- CoBe3 in No. 139: a learned potential, harmonic, on a structure that the potential relaxed and DFT didn't lowest optical phonon at Γ (negative if imaginary) by a learned potential 244 cm⁻¹, highest phonon at Γ without the LO shift by a learned potential 638 cm⁻¹, lowest phonon among the waves that double the cell (negative if imaginary) by a learned potential -27 cm⁻¹, most imaginary phonon (negative, or 0 if there is none) by a learned potential -99 cm⁻¹, top of the phonon spectrum by a learned potential 685 cm⁻¹
- InSbS3 in No. 11: a learned potential, harmonic, on a structure that the potential relaxed and DFT didn't lowest optical phonon at Γ (negative if imaginary) by a learned potential 25 cm⁻¹, highest phonon at Γ without the LO shift by a learned potential 310 cm⁻¹, lowest phonon among the waves that double the cell (negative if imaginary) by a learned potential 11 cm⁻¹, most imaginary phonon (negative, or 0 if there is none) by a learned potential 0 cm⁻¹, top of the phonon spectrum by a learned potential 317 cm⁻¹, mean phonon frequency by a learned potential 172 cm⁻¹
- AgTe5 in Cmcm: a learned potential, harmonic, on a structure that the potential relaxed and DFT didn't lowest optical phonon at Γ (negative if imaginary) by a learned potential 21 cm⁻¹, highest phonon at Γ without the LO shift by a learned potential 123 cm⁻¹, lowest phonon among the waves that double the cell (negative if imaginary) by a learned potential 13 cm⁻¹, most imaginary phonon (negative, or 0 if there is none) by a learned potential 0 cm⁻¹, top of the phonon spectrum by a learned potential 135 cm⁻¹, mean phonon frequency by a learned potential 81 cm⁻¹
- ScCo2 in No. 227: a learned potential, harmonic, on a structure that the potential relaxed and DFT didn't lowest optical phonon at Γ (negative if imaginary) by a learned potential 160 cm⁻¹, highest phonon at Γ without the LO shift by a learned potential 317 cm⁻¹, lowest phonon among the waves that double the cell (negative if imaginary) by a learned potential 107 cm⁻¹, most imaginary phonon (negative, or 0 if there is none) by a learned potential 0 cm⁻¹, top of the phonon spectrum by a learned potential 317 cm⁻¹, mean phonon frequency by a learned potential 191 cm⁻¹